Computed values

KRb3Te2Br8I4 (Pm, no. 6) / HSE06 / excess enthalpy over a mechanical mixture of C2/m K2TeBr4I2 and C2/m Rb2TeBr4I2 0.761 meV/atom